First-principles data

According to DFT-LDA, hexagonal FeCo3 (No. 187) has a net magnetization of 1.8 μ_B/atom.
At the DFT-LDA level, trigonal TaSi2C3 (No. 156) (+1% biaxial strain parallel to (0001)) shows a density of states within about 0.2 eV of the Fermi energy of 0.397 states/eV per atom.
At the r2SCANh level, monoclinic Ta2O4S (No. 12) shows a calculated Eg (direct) of 0.671 eV.
At the DFT (PBE) level, alpha-ZrSi (Pnma) (+1.5% biaxial strain in the (010) plane) shows a density of states within about 0.2 eV of the Fermi energy of 0.286 states/eV per atom, an energy relative to the unstrained structure of 6.368 meV per atom and an average in-plane stress (σxx + σyy)/2 (tensile > 0) of 3.725 GPa.